(1 0 0)-oriented Sr2NbO4 surface [I4/mmm], 10.0 Å thick film / r²SCAN / work function: 2.20 eV
(1 0 0)-oriented ZrIrP surface [Pnma], 13.0 Å thick film / r²SCAN / work function: 4.54 eV